Computed values

PET-OMAD-S (machine-learned potential) run on rhombohedral BiLiSSe (R3m) finished: ΔE_f = -0.8 eV/atom
rVV10 run on trigonal ZrHf2SSe5 (P3m1) finished: C13 = 11.52 GPa, C33 = 43.38 GPa, C44 = 10.93 GPa, ν (Hill average) = 0.237
MS0 run on Rb2ThCl4IBr (Cm), on the lattice of Cs2ThCl4IBr finished: calculated minimum vertical band gap = 4.390 eV
GGA-PBEsol run on tetragonal ZnMgTi2Sc4N2 (I4/mmm) finished: lowest Γ-point phonon frequency excluding acoustic modes (imaginary reported as negative) = 41.94 1/cm
PBEsol+DMFT run on TaWMo2N4 (P-3m1), at 6 GPa finished: calculated band gap = 0.0 eV
HISS run on tetragonal Ga3N2P (I-4m2) finished: average volume per atom = 14 A^3/atom
GGA-PBEsol run on trigonal Al2GaP2As (P3m1), at 1.5 GPa (remark: without LO-TO splitting) finished: highest-frequency Γ mode without LO–TO splitting = 441 1/cm
r²SCAN run on trigonal Ge5Si2C (P3m1), ε_[11-20] = +1.5%, uniaxial finished: lowest Γ-point phonon frequency excluding acoustic modes (imaginary reported as negative) = 62.81 1/cm
HSE run on CsLiZnS2 (I-4m2) finished: calculated minimum vertical band gap = 3.773 eV
EAM (force field) run on tetragonal PdTa (P4/nmm), ε_[100] = -1.6%, uniaxial (remark: without LO-TO splitting) finished: highest-frequency Γ mode without LO–TO splitting = 165 1/cm
HSE06@PBE run on rhombohedral GaF3 (R-3c) finished: calculated band gap = 7.3 eV; vs experiment: band gap = 9.6 eV (rhombohedral)
HSE06+D3(BJ) run on Na2PtI2Br4 (P-1) finished: calculated band gap = 1.9 eV
vdW-DF2 run on HgNi (Pm-3m) (remark: without LO-TO splitting) finished: highest-frequency Γ mode without LO–TO splitting = 126 1/cm
SCAN run on OsSi2 (Fm-3m), on the lattice of FeSi2 finished: calculated band gap = 0.0 eV; vs experiment: unstrained OsSi2 (Cmce): band gap = 1.4 eV (approximate, from intrinsic conduction, high-temperature resistivity)
SCAN run on tetragonal LiSrN (I4mm) finished: ΔE_f = -0.1 eV/atom
RPA@r2SCAN run on trigonal GaRbPH (P3m1) finished: ΔE_f = -0.5 eV/atom